Simulation summary

hexagonal LaPd5 in No. 191 / DFT (r2SCAN) / formation energy from the elements: -0.59 eV per atom
Hf3CdB4 in P-6m2 / DFT (r2SCAN) / G-modulus: 99 GPa / modulus of elasticity: 249 GPa
monoclinic C3CaZr5 in No. 12 / DFT (r2SCAN) / average volume per atom: 18.3 Å3/atom
monoclinic S53W26 in No. 6 / r²SCAN+D4 / average volume per atom: 18.6 Å3/atom
rhombohedral H2Ni6O7 in No. 166 / r²SCAN+U+rVV10 / bulk modulus B_0: 141 GPa
rhombohedral CoH12O12Tl3 in No. 148 / r²SCAN+rVV10 / bulk modulus B_0: 81 GPa
orthorhombic Ge3La3Sc in No. 62 / DFT (r2SCAN) / theoretical density: 5.48 g/cm^3 / formation energy with respect to competing phases: 81 meV per atom / cohesive energy of the solid: 4.81 eV per atom / electronic DOS g(E_F): 0.07 per eV per atom
monoclinic CoRuSi2 in No. 4 / DFT (r2SCAN) (remark: the magnetic order is undecided) / magnetic moment per atom: 0.00 μB/atom